{"formula": "tetragonal tungsten disilicide", "sg": "I4/mmm, tetragonal", "case": "(110) slab", "xc": "RPBE", "remark": "on (110), C nearest to W, O to Si", "RPBE activation energy for CO2 dissociation from the gas phase [eV]": 0.312}
{"formula": "tetragonal Co4Pt", "sg": "I4/m, tetragonal", "case": "(100) slab", "xc": "r2SCAN", "γ_surf [J m⁻²]": 2.29}
{"formula": "triclinic Ag16CS24Si7", "sg": "P1, triclinic", "xc": "r²SCANh", "formation energy [eV/atom]": -0.41}
{"formula": "cubic CuPd5S8", "sg": "F-43m, cubic", "case": "(211) slab", "xc": "r2SCAN", "γ_surf [J m⁻²]": 0.68}
{"formula": "tetragonal Nb4Si3W", "sg": "I4/mcm, tetragonal", "xc": "r2SCAN", "shear elastic modulus [GPa]": 130, "Young's modulus of elasticity [GPa]": 326}
{"formula": "trigonal BaO9Si4", "sg": "P321, trigonal", "xc": "r2SCAN", "optical permittivity ε_opt": 2.86, "lowest Γ-point optical vibrational wavenumber [1/cm]": 58, "highest zone-centre phonon wavenumber with the longitudinal-optical (LO) correction [1/cm]": 1105}
{"formula": "Cu2P7", "sg": "C2/m", "case": "Ir on P's site", "xc": "r²SCAN, against HSE06's band edges", "acceptor level position above E_v [eV]": 1.00, "deepest defect level measured from the nearest band edge [eV]": 0.29}
{"formula": "tetragonal B4Rh4Y", "sg": "P42/nmc, tetragonal", "xc": "r2SCAN", "magnetic moment per atom [μ_B/atom]": 0.00}
{"formula": "orthorhombic CrGe2Hf", "sg": "Pbam, orthorhombic", "xc": "r2SCAN", "density [g/cm³]": 9.66, "decomposition energy (negative if stable) [meV/atom]": -12, "cohesive energy [eV/atom]": 4.80, "DOS at E_F [per eV per atom]": 0.54}
{"formula": "tetragonal ReSb5Zr10", "sg": "I422, tetragonal", "xc": "r2SCAN", "atomic volume [Å³/atom]": 21.9}
{"formula": "monoclinic GeSiTe3", "sg": "P21/c, monoclinic", "xc": "r²SCAN+rVV10", "shear elastic modulus [GPa]": 7, "Young's modulus of elasticity [GPa]": 19}
{"formula": "tetragonal LiNdO4Ti", "sg": "P4/nmm, tetragonal", "xc": "r2SCAN", "atomic volume [Å³/atom]": 12.0}